First-principles data

At the PBEsol ΔSCF on r2SCAN+rVV10 geometries level, a C atom (bonded to 2 H, C and Zn; C-C 1.53 Å, C-Zn 1.99 Å) of intact adsorbed ZnEt2 on bare β-Si3N4(10-10) (coverage 0.76 per nm²) (remark: its lab check passed, but had no case like this; at best metastable, as a reacted form is lower) shows a C 1s binding energy (referenced to the vacuum level of the adsorbate-free surface, calibrated to one measured line) of 288.02 eV. At the HSE06 level, an O vacancy near the interface in Hf$_{0.5}$Zr$_{0.5}$O$_2$/SiO$_2$/Si(001) (0.6 Å into the amorphous SiO2 from interface 2, the first interface of SiO2 with Hf0.5Zr0.5O2, at a site bonded to 2 Si) (remark: one site in one model; the carrier is trapped on other atoms nearby; not converged with the cell's size; this method missed its lab check) shows an effective U for charge state +1 of -2.81 eV. At the r2SCAN level, Al$_{0.67}$Sc$_{0.33}$N with dual cation substitution by Zn (4.17%) and Si (4.17%) in the layered-hexagonal (h-BN-type) phase, layers held planar (stress-free, one quasi-random Al28Sc16Si2Zn2N48 cell) (remark: not checked against measurements) shows an energy above the wurtzite phase of 95.2 meV per formula unit. At the r2SCAN level, a Hf vacancy adjacent to a Li interstitial in monoclinic HfO$_2$ (charge -1) shows a Q_O (Bader, single atom at r = 2.6 Å from the defect centre) of -1.32 e, an average Bader charge of 2 Hf atoms 3.2 Å from the defect center of 2.64 e, an average Bader charge of 2 Hf atoms 3.5 Å from the defect center of 2.65 e, an average Bader charge of 2 O atoms 3.5 Å from the defect center of -1.30 e, an average Bader charge of 2 O atoms 3.6 Å from the defect center of -1.29 e and a Q_Hf (Bader, single atom at r = 3.6 Å from the defect centre) of 2.62 e.